According to M06-2X, Sc2YN3 (space group P21/m) has a theoretical band gap of 3.55 eV.
According to PBEsol+SOC, trigonal barium silicide (at 1 gigapascals) has a theoretical band gap of 0.00 eV. When BaSi2 (orthorhombic) at ambient pressure is measured, the band gap is 1.3 eV (polycrystal, resistivity vs temperature).
At the MS1 level, SnCu<sub>4</sub>Au (space group F-43m) shows a theoretical band gap of 0.00 eV.
At the HSE06 hybrid DFT level, RbPCl6 (space group C2/m) shows a theoretical band gap of 3.25 eV.
According to WC, Pt<sub>2</sub>IrNb<sub>3</sub> (space group P4/mmm) has a theoretical band gap of 0.00 eV.
According to GGA-PBEsol, IrBa<sub>2</sub>H<sub>5</sub> (space group I4mm) has a theoretical band gap of 0.38 eV.
At the HSEsol level, Hf<sub>4</sub>GeC<sub>2</sub>S (space group P-6m2) shows a theoretical band gap of 0.00 eV.
At the r²SCAN+D4 level, antiperovskite InLa<sub>3</sub>O (space group Pm-3m) (uniaxial strain ε = +0.75% along [110]) shows a theoretical band gap of 0.00 eV. In experiments on unstrained InLa3O (perovskite, Pm-3m), the band gap is 0 eV (a metal, no gap).
At the HSE06 hybrid DFT level, AlSc<sub>2</sub>Y<sub>2</sub>N<sub>5</sub> (space group R3m) shows a theoretical band gap of 1.09 eV.
According to WC, CoGe2 (space group Cmce) (+1.5% biaxial strain in the (001) plane) has a theoretical band gap of 0.00 eV. Measurements on unstrained CoGe2 (phase not stated) find a band gap of 0 eV (metallic, no gap).
According to r²SCAN+SOC, Y<sub>4</sub>N<sub>3</sub> (space group I4/mmm) has a theoretical band gap of 0.00 eV.
According to vdW-DF, HfMo2O8 (space group P-3m1) (-3.6% biaxial strain in the (0001) plane, other dimensions held) (remark: doubtful: it relaxed to a cell whose proportions differ from the given one's by over 8%) has a theoretical band gap of 3.09 eV.
At the RS-DDH level, CsAuO2 (space group C2/m) shows a theoretical band gap of 3.32 eV.
At the r2SCAN meta-GGA level, ZrNi2Hg3 (space group P6/mmm) shows a theoretical band gap of 0.00 eV.
According to HSE06 hybrid DFT, Ga<sub>2</sub>ZnTi (space group P4/mmm) has a theoretical band gap of 0.00 eV.
At the GGA-PBEsol level, PbSnSr<sub>2</sub>Si (space group Pm) (+2.4% biaxial (010) strain at constant perpendicular cell length) shows a theoretical band gap of 0.00 eV.